Simulation summary

At the DFT-LDA level, a P-for-Mg substitution in magnesium aluminate [Cmcm, orthorhombic] (dopant: P, 25%) shows a net spin magnetic moment per cell of 0.996 μ_B and a largest on-site spin moment of 0.398 μ_B. At the r2SCAN meta-GGA level, a neutral N vacancy (site 4 of 4) in SrMg3SnN4 [Cm] (27-atom cell) shows a net spin magnetic moment per cell of 1 μ_B and a largest on-site spin moment of 0.057 μ_B. According to r2SCAN meta-GGA, an Al-for-Ge substitution in B2 Ba1 Ge1 O6 [R-3, rhombohedral] (1 out of 7) has a net spin magnetic moment per cell of 1 μ_B and a largest on-site spin moment of 0.080 μ_B. At the GGA-PBEsol level, a Si-for-Se substitution in B4 magnesium selenide (1 out of 36) shows a net spin magnetic moment per cell of 2 μ_B and a largest on-site spin moment of 0.720 μ_B. According to WC, a N-for-O substitution (site 2 of 5) in O5 V1 Y2 [C2/c, monoclinic] (1 out of 20) has a net spin magnetic moment per cell of 3 μ_B and a largest on-site spin moment of 0.869 μ_B. According to DD-r2SCANH, a Cu-for-Ni substitution in ilmenite-type nickel titanate (dopant: Cu, 12.5%) (remark: not the ground state; doubtful) has a net spin magnetic moment per cell of 15 μ_B. At the mBEEF level, a Pb-for-Al substitution in zinc-blende aluminum antimonide (1 out of 27) (remark: doubtful) shows a net spin magnetic moment per cell of 0.243 μ_B and a largest on-site spin moment of 0.027 μ_B. According to r2SCAN+rVV10, a Mn-for-In substitution (site 1 of 2) in epsilon-indium monoselenide (1 out of 16) has a net spin magnetic moment per cell of 4 μ_B and a largest on-site spin moment of 4.210 μ_B. At the r2SCAN meta-GGA level, a N-for-S substitution (site 4 of 4) in K4 P2 Pd1 S8 [P-1, triclinic] (1 out of 16) shows a net spin magnetic moment per cell of 1 μ_B and a largest on-site spin moment of 0.457 μ_B. At the r2SCAN+rVV10 level, an Ag-for-Mn substitution (next to 4 Al and 4 Mn) in Al1 Co1 Mn2 [F-43m, cubic] (dopant: Ag, 6.25%) shows a net spin magnetic moment per cell of 61.99 μ_B and a largest on-site spin moment of 3.683 μ_B. At the PBEsol+D3 level, a neutral missing Ga atom (site 2 of 3) in Ga6 In1 P7 [P1, triclinic] (supercell of 28 atoms) (remark: doubtful) shows a net spin magnetic moment per cell of 0.372 μ_B and a largest on-site spin moment of 0.140 μ_B. According to GGA-PBEsol, a Pb-for-Bi substitution (8-fold site) in Bi3 Br1 O4 [P4/mmm, tetragonal] (1 out of 12) has a net spin magnetic moment per cell of 0.999 μ_B and a largest on-site spin moment of 0.275 μ_B. At the r2SCAN+D4 level, neutral As on the Ga site (site 1 of 3) in As2 Ga3 In3 Sb4 [P3m1, trigonal] (supercell of 36 atoms) (remark: doubtful) shows a net spin magnetic moment per cell of 0.216 μ_B and a largest on-site spin moment of 0.028 μ_B. At the r2SCAN meta-GGA level, an Os-for-Co substitution in Ca2 Co1 N2 Ni1 [Pmmm, orthorhombic] (1 out of 4) (remark: doubtful) shows a net spin magnetic moment per cell of 5.7 μ_B. According to r2SCAN meta-GGA, a neutral Zn-on-Al antisite (site 2 of 2) in ZnAl2SnO6 [R3] (40-atom cell) has a net spin magnetic moment per cell of 1 μ_B and a largest on-site spin moment of 0.105 μ_B. At the r2SCAN meta-GGA level, a S-for-O substitution (site 2 of 2) in chromium dioxide [Pnma, orthorhombic] (dopant: S, 12.5%) (remark: doubtful: the k-mesh, or the interpolation on it, may be too coarse) shows a net spin magnetic moment per cell of 8.495 μ_B. At the r2SCAN+D3(BJ)-ATM level, a Ti-for-vanadium substitution (site 5 of 5) in O12 V5 [P1, triclinic] (dopant: Ti, 20%) shows a net spin magnetic moment per cell of 0.000 μ_B and a largest on-site spin moment of 0.000 μ_B. According to r2SCAN+rVV10, Mn substituting for Fe in Ba2FeTaO6 [Fm-3m] (1 in 4) (remark: not the ground state) has a net spin magnetic moment per cell of 18.93 μ_B and a largest on-site spin moment of 4.082 μ_B. According to DFT-LDA, an I-for-Se substitution (site 2 of 4) in Hf1 Se8 Sn2 Zr1 [P-3m1, trigonal] (1 out of 24) (remark: doubtful) has a net spin magnetic moment per cell of 0.001 μ_B and a largest on-site spin moment of 0.000 μ_B. At the DFT-LDA level, the neutral F interstitial in cadmium metastannate [R3c, rhombohedral] (supercell of 40 atoms) shows a net spin magnetic moment per cell of 1 μ_B and a largest on-site spin moment of 0.545 μ_B. According to DFT-LDA, neutral Al on the Sb site (site 2 of 5) in Al5 As2 Ga2 Sb5 [R3m, rhombohedral] (supercell of 42 atoms) (remark: doubtful: the moment doesn't fit the electron count, so bands are partly filled on this k-mesh) has a net spin magnetic moment per cell of 0.664 μ_B and a largest on-site spin moment of 0.046 μ_B. According to rVV10, a Nb-for-S substitution in sulfur trioxide [P2_1/c, monoclinic] (1 out of 8) has a net spin magnetic moment per cell of 1 μ_B and a largest on-site spin moment of 0.454 μ_B. At the r2SCAN meta-GGA level, an Ag-for-vanadium substitution in tetragonal scheelite bismuth vanadate [I4_1/a, tetragonal] (1 out of 4) shows a net spin magnetic moment per cell of 0.023 μ_B and a largest on-site spin moment of 0.006 μ_B. According to mBEEF, a neutral missing H atom in hexagonal LaH3O3 (supercell of 28 atoms) has a net spin magnetic moment per cell of 1 μ_B and a largest on-site spin moment of 0.737 μ_B.